Within r2SCAN meta-GGA, Ba2Y2O5 (space group C2/m) is found to have an electron DOS effective mass of 1.2 m₀, an effective density of states at the conduction band edge at 300 K of 3.2e+19 cm⁻³, an E_CB2 − E_CB1 of 1.53 eV, an effective hole mass of 1.5 m₀, a hole DOS mass m_dh of 2.5 m₀ and an effective density of states in the valence band at 300 K of 1e+20 cm⁻³.